{"formula": "amorphous In-Ga-Zn oxide (In:Ga:Zn = 2:1:2)", "case": "O atom (neighbours Zn at 1.85 Å (which has 4 O), Zn at 1.90 Å (4 O), In at 2.11 Å (5 O)), defect-free, quenched sample 4, 1 eV broadening, energy scale calibrated to ZnO's measured peak", "xc": "LAK with a full core hole on r²SCAN geometries", "remark": "such values missed their lab check; a learned potential made the glass", "oxygen K-edge XAS onset (0.25 Mb cross-section threshold) [eV]": 531.39, "centre of gravity of the oxygen K-edge X-ray absorption spectrum over 528–548 eV [eV]": 538.32, "1st peak energy in O K-XANES (of 3 peaks) [eV]": 534.6, "O K-edge absorption peak energy (2nd of 3 peaks) [eV]": 541.1, "O K-edge XANES peak position (peak 3 of 3) [eV]": 546.2}
{"formula": "amorphous In-Ga oxide (In:Ga = 1:1)", "case": "O atom (neighbours Ga at 1.84 Å (which has 4 O), In at 2.08 Å (6 O), In at 2.23 Å (7 O), In at 2.37 Å (6 O)), defect-free, quenched sample 4, 1 eV broadening, energy scale calibrated to ZnO's measured peak", "xc": "LAK with a full core hole on r²SCAN geometries", "remark": "such values missed their lab check; a learned potential made the glass", "oxygen K-edge XAS onset (0.25 Mb cross-section threshold) [eV]": 532.09, "centre of gravity of the oxygen K-edge X-ray absorption spectrum over 528–548 eV [eV]": 538.54, "1st peak energy in O K-XANES (of 2 peaks) [eV]": 534.3, "O K-edge absorption peak energy (2nd of 2 peaks) [eV]": 537.5}
{"formula": "amorphous oxide with a metal composition of In:Ga:Zn = 4:2:3", "case": "O atom (neighbours Zn at 1.80 Å (which has 3 O), In at 2.07 Å (6 O), In at 2.14 Å (6 O)), sample 1, generated by quenching, no defect introduced, smeared by 1 eV, energy axis anchored to the peak position measured for ZnO", "xc": "LAK with a full core hole on r²SCAN geometries", "remark": "such values missed their lab check; a learned potential made the glass", "oxygen K-edge XAS onset (0.25 Mb cross-section threshold) [eV]": 531.50, "centre of gravity of the oxygen K-edge X-ray absorption spectrum over 528–548 eV [eV]": 538.27, "1st peak energy in O K-XANES (of 3 peaks) [eV]": 533.7, "O K-edge absorption peak energy (2nd of 3 peaks) [eV]": 537.4, "O K-edge XANES peak position (peak 3 of 3) [eV]": 541.3}
{"formula": "Ga2O3 in the amorphous state", "case": "O atom (neighbours Ga at 1.82 Å (which has 5 O), Ga at 1.91 Å (5 O), Ga at 2.20 Å (6 O)), quenched sample #4, defects: none, rearranged to lower energy, broadening: 1 eV, energy calibration: measured ZnO peak", "xc": "LAK with a full core hole on r²SCAN geometries", "remark": "such values missed their lab check; a learned potential made the glass", "oxygen K-edge XAS onset (0.25 Mb cross-section threshold) [eV]": 532.12, "centre of gravity of the oxygen K-edge X-ray absorption spectrum over 528–548 eV [eV]": 538.51, "1st peak energy in O K-XANES (of 2 peaks) [eV]": 533.9, "O K-edge absorption peak energy (2nd of 2 peaks) [eV]": 539.4}